Simulation summary

| compound | space group | case | theory | remark | average electron effective mass [m_e] |
|---|---|---|---|---|---|
| Ge6N8Sr | Imm2 | - | GLLB-SC | - | 0.72 |
| La2S2Te | P-3m1 | - | PBE | - | 0.67 |
| Sr2AlBiO6 | Fm-3m | - | r²SCAN+D3(BJ) | - | 0.22 |
| silver chromium disulfide | R3m | uniaxial [1-100] strain of +1.5% | PBEsol | doubtful | 0.68 |
| ordered Ga0.4Al0.6Sb | I-4m2 | P = 6 GPa | PBE+D3 | - | 0.27 |
| Ba4Nb2O9 | P-3m1 | - | PBE | - | 0.79 |
| MoS2Se2W | Cm | uniaxial [001] strain of +1.2% | GFN1-xTB (tight binding) | doubtful: it relaxed to a cell whose proportions differ from the given one's by over 8% | 1.08 |
| HfZr3O8 | Pmm2 | - | PBEsol | - | 0.79 |
| hexagonal sodium carbonate | - | - | r2SCAN | - | 0.61 |
| InKP2S7 | C2 | (010) plane strained biaxially by +3% | PBEsol | - | 1.20 |
| Mg2O3Zn | P3m1 | - | LDA | - | 0.32 |
| Ba2O6SnTi | Amm2 | +2.4% uniaxial deformation along [100], cell otherwise fixed | PBEsol | - | 0.37 |
| germanium diselenide | Fdd2 | - | r2SCAN | - | 0.32 |
| La2Na2O10Si3 | I4/mmm | - | PBEsol | - | 0.43 |
| ordered Si2.5Ge0.5N4 | Pm | uniaxial [100] strain of +0.75% | PBEsol | - | 0.47 |
| AgHf2IrSn2 | R3m | - | SCAN | - | 0.45 |
| ordered Sn0.2Si0.8C | R3m | (11-20) plane strained biaxially by +2.4% | PBEsol | - | 0.37 |
| CaHfO3 | Pm-3m | on the lattice of CaTiO3 | r2SCAN | - | 0.45 |
| Al2B3N3P2 | Cm | - | LDA | - | 0.43 |
| BiCa2O6Ta | Pmm2 | - | PBEsol | doubtful | 2.39 |
| C3Si2 | I-4m2 | - | r2SCAN | - | 0.36 |
| Sr2HfTiO6 | Amm2 | +3.6% shear strain between [001] and [100] | PBE | doubtful | 2.96 |
| NbReS6W | - | nanosheet, +3.6% in-plane biaxial strain | GLLB-SC | - | 1.15 |
| ordered In0.125Al0.875P | R3m | - | PBE+D3 | - | 0.34 |